Computed values

r²SCAN-D4/SMD//B3LYP-D4 predicts that the aqueous cleavage of the Si-Si bond of SiH(SiH3)2-SiH3 (a cluster model of silicon) by F⁻ (6 further explicit waters, etchant at 1 mol/L, direct path with no adduct) (remark: this method missed its lab check; no saddle was found, so a constrained structure stands in for it) has a Gibbs energy of the first transition state relative to the separated reactants (Si-F forms and Si-Si breaks, 25 °C) of 121.2 kJ/mol.
ωB97M-V/SMD//B3LYP-D4 predicts that Ge-Si bond oxidation in an aqueous medium with HO2⁻ as the oxidant (SiGe represented by a Ge(OH)2F-SiH3 cluster) (stepwise oxidation mechanism, 3 additional explicit waters, etchant concentration 1 mol/L) (remark: this method missed its lab check; no saddle was found, so a constrained structure stands in for it) has a Gibbs energy of the first transition state relative to the separated reactants (Ge-O forms, 25 °C) of 13.6 kJ/mol.
LC-ωPBE-D3(BJ)/SMD//B3LYP-D4 predicts that F⁻-induced scission of the Si-Br bond of the halogen-etched Si model cluster Si(SiH3)3-Br in water (1 further explicit water, etchant at 1 mol/L, associative path) (remark: this method missed its lab check; no saddle was found, so a constrained structure stands in for it; in ωB97M-V/SMD it lies below a neighboring minimum, so is no barrier from that side; with so few waters the separated reactants lie too high, so the etchant seems too reactive) has a Gibbs energy of the first transition state relative to the separated reactants (Si-F forms, 25 °C) of 23.8 kJ/mol.
r²SCAN-D4/SMD//B3LYP-D4 gives Si-Si bond scission by HF(aq) in SiF3-Si(SiH3)2GeH3 (a molecular model of SiGe) (3 added explicit waters, c(etchant) = 1 mol/L, along the associative path) (remark: this method missed its lab check; in ωB97M-V/SMD it lies below a neighboring minimum, so is no barrier from that side) a Gibbs energy of the first transition state relative to the separated reactants (Si-F forms and H transfer, 25 °C) of 25.0 kJ/mol.